Simulation summary

Formula & Symmetry & Case & Functional & Remark & Result \\
\hline
cubic perovskite strontium metasilicate & - & Ir on the Si site, with 25% iridium & r²SCAN & - & net spin magnetization integrated over the cell 1 Bohr magnetons; highest spin moment of any atom 0.432 Bohr magnetons \\
L11 PtCu & R-3m, no. 166 & Cr on the Cu site, substitution level 1/16 & r²SCAN & doubtful & net spin magnetization integrated over the cell 3.844 Bohr magnetons \\